PET-OMat-S (machine-learned potential) predicts that ErOs₂ (#227) has a longitudinal sound velocity vl (polycrystalline) of 3.837 km/s, a vt (polycrystal) of 1.270 km/s and a Debye temperature from elastic constants of 164.3 K.

GGA-PBEsol predicts that Cl₆Mn₂Pb (#162) has a longitudinal sound velocity vl (polycrystalline) of 3.828 km/s, a vt (polycrystal) of 1.872 km/s and a Debye temperature from elastic constants of 214.9 K.

EAM (force field) gives Ni₆PdPt (#225) a longitudinal sound velocity vl (polycrystalline) of 4.966 km/s, a vt (polycrystal) of 2.433 km/s and a Debye temperature from elastic constants of 358.6 K.

WC gives HfRh3B (Pm-3m) a longitudinal sound velocity vl (polycrystalline) of 5.705 km/s, a vt (polycrystal) of 3.035 km/s and a Debye temperature from elastic constants of 422.3 K.

GGA-PBEsol predicts that lead monoxide (#225) has a longitudinal sound velocity vl (polycrystalline) of 3.782 km/s, a vt (polycrystal) of 1.913 km/s and a Debye temperature from elastic constants of 246.6 K.

MACE-MPA-0 (machine-learned potential) predicts that FeGaMnTi (#215) has a longitudinal sound velocity vl (polycrystalline) of 5.710 km/s, a vt (polycrystal) of 3.264 km/s and a Debye temperature from elastic constants of 459.7 K.

GFN1-xTB (tight binding) predicts that GaNiS₈W₄ (#216) has a longitudinal sound velocity vl (polycrystalline) of 4.585 km/s, a vt (polycrystal) of 2.013 km/s and a Debye temperature from elastic constants of 257.7 K.

PET-OMat-S (machine-learned potential) gives CuNi3S4 (P-43m) a longitudinal sound velocity vl (polycrystalline) of 3.766 km/s, a vt (polycrystal) of 2.036 km/s and a Debye temperature from elastic constants of 267.1 K.